Crystal	Space group	Case	Theory	Remark	Result
trigonal Ag<sub>2</sub>PdSn	P3m1	(11-20)-oriented surface, slab thickness = 9.2 Å	PBEsol	doubtful	density of electronic states g(E) within roughly 0.2 eV on either side of the Fermi level 0.407 states/eV per atom
CuSe	Pmmn	-	LDA	-	density of electronic states g(E) within roughly 0.2 eV on either side of the Fermi level 0.447 states/eV per atom; mean carrier speed at the Fermi energy 5.529 10⁵ m/s
Ta3B4	Immm	-	r2SCAN	-	density of electronic states g(E) within roughly 0.2 eV on either side of the Fermi level 0.244 states/eV per atom
ordered NiGe<sub>0.5</sub>Si<sub>0.5</sub>	-	(100)-oriented slab, film thickness ~9 Å	PBE	-	density of electronic states g(E) within roughly 0.2 eV on either side of the Fermi level 0.391 states/eV per atom
cubic NiCu<sub>2</sub>Al	F-43m	(110)-oriented surface, slab thickness = 4.0 Å	PBEsol	-	density of electronic states g(E) within roughly 0.2 eV on either side of the Fermi level 0.499 states/eV per atom
trigonal VSSe	P3m1	atomically thin sheet, 1 ML	LDA	doubtful	density of electronic states g(E) within roughly 0.2 eV on either side of the Fermi level 0.884 states/eV per atom
W3Mo2	C2/m	(110) surface, 4.2 Å film	PBE+rVV10L	-	density of electronic states g(E) within roughly 0.2 eV on either side of the Fermi level 1.024 states/eV per atom
monoclinic In<sub>6</sub>Al	C2/m	-	PBE	-	density of electronic states g(E) within roughly 0.2 eV on either side of the Fermi level 0.455 states/eV per atom
orthorhombic ordered Sn<sub>0.5</sub>Ge<sub>0.5</sub>	Fmmm	(100)-oriented surface, slab thickness = 11.0 Å	PBE	doubtful	density of electronic states g(E) within roughly 0.2 eV on either side of the Fermi level 0.451 states/eV per atom
orthorhombic TiMo	Cmmm	-	PBE	-	density of electronic states g(E) within roughly 0.2 eV on either side of the Fermi level 1.234 states/eV per atom; mean carrier speed at the Fermi energy 4.331 10⁵ m/s
trigonal RuIr<sub>2</sub>	P-3m1	(0001)-oriented surface, slab thickness = 13.4 Å	PBEsol	-	density of electronic states g(E) within roughly 0.2 eV on either side of the Fermi level 1.090 states/eV per atom
tetragonal TiVO<sub>4</sub>	P-42<sub>1</sub>m	(100)-oriented surface, slab thickness = 6.8 Å	PBEsol	doubtful	density of electronic states g(E) within roughly 0.2 eV on either side of the Fermi level 0.299 states/eV per atom; spin polarization near E<sub>F</sub> 72.26 %
cubic lanthanum monoxide	Fm-3m	(110)-oriented surface, slab thickness = 5.4 Å	PBEsol	-	density of electronic states g(E) within roughly 0.2 eV on either side of the Fermi level 0.823 states/eV per atom
tetragonal ZrGa<sub>3</sub>	I4/mmm	(100)-oriented surface, slab thickness = 7.7 Å	vdW-DF-cx	-	density of electronic states g(E) within roughly 0.2 eV on either side of the Fermi level 0.663 states/eV per atom
Pd	Fm-3m	(111) surface, 11.4 Å film	rSCAN	-	density of electronic states g(E) within roughly 0.2 eV on either side of the Fermi level 2.179 states/eV per atom
zinc-blende tantalum carbide	-	(110)-oriented surface, slab thickness = 17.0 Å	r2SCAN+rVV10	-	density of electronic states g(E) within roughly 0.2 eV on either side of the Fermi level 0.319 states/eV per atom